reaction Al(dmap)(CH3)2* → Al(dmap)(CH3)* + CH3* on Al/Cu-terminated η2-CuAl(001) (axes b < c < a), dmap: 1-dimethylamino-2-propoxide by RPBE//rev-vdW-DF2 (remark: this method puts whole depositions too far uphill) → reaction energy E_rxn, non-interacting separate adsorbates -0.56 eV
reaction H2* → 2 H* on Si-terminated IrSi(011) (axes b < a < c) precovered with 15.3 Si per nm², 1.57 nm² cell by r2SCAN+rVV10//rev-vdW-DF2 (remark: the same calculation in rev-vdW-DF2 missed its lab check on clean surfaces' barriers; the layer is metastable) → energy of the activated complex relative to the reactant in the gas phase 0.54 eV
aqueous cleavage of the Si-Si bond of SiH(OSiH3)2-SiH3 (a cluster model of silicon's native oxide) by water (helped by H3PO4), 3 further explicit waters, etchant at 1 mol/L, associative path by ωB97M-V/C-PCM//B3LYP-D4 (remark: this method missed its lab check) → ΔG of the reactant complex vs. separated reactants (25 °C) 39.5 kJ/mol, activation free energy ΔG‡ from the isolated reactants to TS1 at 25 °C (H transfer with formation of the Si-O bond) 93.7 kJ/mol, Gibbs energy of the addition intermediate at 25 °C measured from the isolated reactants 82.6 kJ/mol, TS2 free energy relative to the sum of the isolated reactants (Si-Si breaking, transfer of 2 H, T = 25 °C) 118.6 kJ/mol, free energy of the product complex with respect to the isolated reactants at 25 °C -88.4 kJ/mol
clean m-HfO₂(001), F atom (bonded to 2 Hf of the surface) of reacted SiF4 (split into F3Si (on Hf and O) and F (on Hf)), coverage 0.95 per nm² by r2SCAN ΔSCF on r2SCAN+rVV10 geometries (remark: not checked against measurements; the surface is metastable, as it has a lower form; other products may be lower) → chemical shift ΔEb of the fluorine 1s binding energy relative to fluorine bonded to silicon in SiF₄ vapour -3.97 eV, F 1s BE shift, initial-state part (reference: F bonded to Si in gas-phase SiF₄) -1.26 eV, final-state component ΔE_final of the F 1s shift from F bonded to Si in SiF₄ gas -2.71 eV
3C-SiC [F-43m], V_C, net spin 1 μB at charge +1 and 0 μB at charge 0 by HISS + one-dimensional multiphonon theory with HSE06 coupling (remark: a lower electronic state was found; other routes probably dominate; depends on where the coupling is taken; such values missed their lab check badly, and real capture can be far faster) → σn (direct multiphonon, 300 K, q = +1) 5.2e-19 cm²
a-Ta₂O₅ with 4.7 OH/nm², reaction O-Ta(NMe2)4* + H2O → O-Ta(NMe2)3(OH)* + HNMe2 (co-reactant's ligand exchange; following O-H* + Ta(NMe2)5 → O-Ta(NMe2)4* + HNMe2; the grafted Ta is bonded to one O and one OH of the surface), 1.27 nm² cell by transition-state theory on HSE06-D3(BJ)//r2SCAN+rVV10 (remark: r2SCAN+rVV10 missed its lab check on barriers; a barrierless path may exist; one patch of a glass that a learned potential made; the products lie above the transition state) → log10 of the reaction rate per free site in s⁻¹ from the gas at 1 Torr and 100 °C 2.4, log10 of the reaction rate per free site in s⁻¹ from the gas at 1 Torr and 200 °C 2.2, log10 of the reaction rate per free site in s⁻¹ from the gas at 1 Torr and 300 °C 2.1, log10 of the reaction rate per free site in s⁻¹ from the gas at 1 Torr and 400 °C 2.1
near-interface Si dangling bond backed by three Si, SiO₂ on Si(001), model 3, 0.8 Å into the Si from interface 2, total charge 0, reaction: Si• + HCl → Si-Cl + H by HSE06 + transition-state theory with a kT/h prefactor (remark: one path at one site in one model; the released atom ends up bonded, not free; may include a change elsewhere in the stack; not checked against measurements) → log10(k_reverse [s⁻¹]) at 125 °C, incl. ZPE -0.3, log10(k_reverse [s⁻¹]) at 400 °C, incl. ZPE 5.3
Si(100)-(2×1), with one NH2 and one H on each dimer, and every NH2 on the same side of the row, surface Si atom (bonded to H and 2 Si, and to C of the adsorbate; 1.6 Å below the adsorbate-free surface's top heavy atom) beside reacted hexafluoroacetylacetone (enol) (inserted into a surface Si-Si bond), coverage 0.85 per nm² by r2SCAN+rVV10 (remark: other products may be lower) → r(Si-H) 1.50 angstrom, Si-Si bond length (min) 2.35 angstrom, maximum Si–Si bond length 2.36 angstrom, Si–C bond length to the adsorbate 1.97 angstrom
a-Si:H with 10 at.% H (H₁₂Si₁₀₈ model), reaction Si-H + H2S → Si-SH + H2 of one molecule with one Si-H bond, at one 1.49 Å bond picked as typical, with the attacked Si bonded to 2 H and 2 Si, and the leaving H to 1 Si by r2SCAN+rVV10 (remark: this method missed its lab check on reaction energies; a learned potential made the glass; some cells of the glass have a lower form) → ΔG of reaction with the byproduct outgassed at 25 °C, 1 bar per gas -0.45 eV, ΔG of reaction with the byproduct outgassed at 400 °C, 1 bar per gas -0.35 eV, ΔG of reaction with the byproduct outgassed at 900 °C, 1 bar per gas -0.25 eV
rhombohedral LiNbO₃ [R3c], Ag_Li, with the pure elements as reservoirs by rev-vdW-DF2 with HSE06 band edges (remark: not checked against measurements) → energy of defect formation with the Fermi level at the gap centre 4.25 eV, stable charge state q at midgap EF 0.00 e
am-Ga₂O₃, O atom (bonded to 3 Ga at 1.86 to 1.89 Å), defect-free, quenched sample 8 by DFT (r2SCAN) (remark: such values missed their lab check; a learned potential made the glass) → nuclear quadrupole coupling constant C_Q of ¹⁷O 5.70 MHz, EFG asymmetry parameter η 0.37
NH₂/H-terminated GaN(10-10) (one NH₂ on each top-layer Ga, one H on each top-layer N), O atom (in O2; bonded to O, and to Ga of the surface; accepting an H bond from N) of reacted O3 (split into H2NO (with NH2 from the slab, with no bond to the surface) and O2 (on Ga)), coverage 1.01 per nm² by HSE06 ΔSCF on r2SCAN+rVV10 geometries (remark: not checked against measurements; other products may be lower) → chemical shift ΔEb of the oxygen 1s binding energy relative to oxygen bonded to oxygen in O₃ vapour -5.65 eV
α-quartz SiO₂, V_O-F_O, net spin 1 μB at charge +2 and 0 μB at charge +1, in a metastable form at charge +1 by DFT (r2SCAN) (remark: one charge is never the lowest (negative U); the pair isn't bound at some charges; this method missed its lab check) → ε(+1/+2) − Ev 1.65 eV, Ec − ε(+1/+2) 4.96 eV
zinc-blende InP [F-43m], As on In's site, net spin 0 μB at charge +2 and 1 μB at charge +1 by DFT (r2SCAN) (remark: such barriers missed their lab check, and real ones can be far lower) → Marcus activation energy for electron capture by the defect in charge state +2 0.23 eV, ΔEb for hole capture, q = +1 (classical, from potential energy curves along the configuration coordinate) 0.01 eV, Eb (Marcus), hole capture, q = +1 0.01 eV
Ru2Al3 [I4/mmm], Be migration by the vacancy mechanism, on Al's site, paired with a vacancy of Al by DFT (r2SCAN) → Bader charge on Be in the most stable configuration 1.43 e, magnetic moment of Be in the lowest-energy state 0 μ_B, ground-state relaxation volume -11.7 Å^3, closest Be-Ru contact in the lowest-energy structure 2.38 angstrom, closest Be-Al contact in the lowest-energy structure 2.62 angstrom
amorphous In-Ga-Zn oxide (In:Ga:Zn = 1:3:6), O atom (neighbours Ga at 1.84 Å (which has 4 O), Zn at 1.87 Å (4 O), Ga at 1.95 Å (3 O); 3.39 Å from the defect) at an O vacancy holding one H (charge -1; as H on metal; the missing O was bonded to 1 Ga and 3 Zn; nearest metals Zn at 1.9 Å, Zn at 2.0 Å, Ga at 2.1 Å, Zn at 2.7 Å and Ga at 2.8 Å) by LAK ΔSCF on r2SCAN geometries (remark: not checked against measurements; a learned potential made the glass; metals trap two of the electrons, and in HSE06 such forms are almost never as stable as charge +1; without the cell's charged background, about 0.2 eV higher per unit of positive charge) → ΔBE(O 1s) relative to the O mean in the defect-free film -0.11 eV